First-principles data

LaNiSb (P63/mmc) / LDA / density: 7.91 g/cm³ / energy above competing phases: -29 meV/atom / states at Fermi level: 0.36 per eV per atom
MgZr(PO4)2·4H2O (P-1) / r2SCAN+rVV10 / density: 2.73 g/cm³ / energy above competing phases: -10 meV/atom / cohesive energy: 4.87 eV/atom
B2 AlIr (Pm-3m) / r²SCAN / density: 13.58 g/cm³ / energy above competing phases: -130 meV/atom / cohesive energy: 6.39 eV/atom / states at Fermi level: 0.18 per eV per atom [expt.: density = 13.709 g/cm³ (X-ray)]
Al<sub>6</sub>Co<sub>5</sub> (P-3m1) / r²SCAN / density: 5.62 g/cm³ / energy above competing phases: 65 meV/atom / cohesive energy: 4.55 eV/atom / states at Fermi level: 0.45 per eV per atom
Au<sub>6</sub>Ga<sub>5</sub> (Cm) / r²SCAN / density: 12.78 g/cm³ / energy above competing phases: 111 meV/atom / cohesive energy: 3.23 eV/atom / states at Fermi level: 0.32 per eV per atom
Ir<sub>3</sub>MgTi<sub>2</sub> (P4/mmm) / r²SCAN / density: 12.87 g/cm³ / energy above competing phases: 35 meV/atom / cohesive energy: 6.27 eV/atom / states at Fermi level: 0.51 per eV per atom
CuO<sub>8</sub>V<sub>3</sub> (P-1) / r2SCAN+U / density: 3.82 g/cm³ / energy above competing phases: 21 meV/atom
IrGe (Pnma) / PBEsol / density: 14.26 g/cm³ / energy above competing phases: -5 meV/atom / states at Fermi level: 0.56 per eV per atom
B1 lanthanum bismuthide / r²SCAN / density: 7.82 g/cm³ / energy above competing phases: -269 meV/atom / cohesive energy: 4.42 eV/atom / states at Fermi level: 0.07 per eV per atom
AgDySn (P6<sub>3</sub>mc) / r²SCAN / density: 9.13 g/cm³ / energy above competing phases: -87 meV/atom / states at Fermi level: 0.12 per eV per atom
Ca3Al2Ge3O12 (Ia-3d) / r²SCAN / density: 4.36 g/cm³ / energy above competing phases: -53 meV/atom / cohesive energy: 5.74 eV/atom [expt.: density = 4.37 g/cm³ (garnet, powder, buoyancy in n-octane)]
tungsten sulfoselenide (P-3m1) / vdW-DF3-opt2 / density: 8.53 g/cm³ / energy above competing phases: 10 meV/atom
O<sub>16</sub>Sn<sub>7</sub>Ti (Immm) / r²SCAN / density: 6.61 g/cm³ / energy above competing phases: 15 meV/atom / cohesive energy: 5.08 eV/atom
BaIn<sub>2</sub>P<sub>2</sub> (P6<sub>3</sub>/mmc) / r2SCAN+rVV10 / density: 5.14 g/cm³ / energy above competing phases: 6 meV/atom / cohesive energy: 3.69 eV/atom
LaNiGe3 (I4mm) / r²SCAN / density: 7.34 g/cm³ / energy above competing phases: 12 meV/atom / cohesive energy: 4.68 eV/atom / states at Fermi level: 0.22 per eV per atom
Y6MgSi2Se14 (P3) / r²SCAN / density: 5.16 g/cm³ / energy above competing phases: 20 meV/atom / cohesive energy: 4.77 eV/atom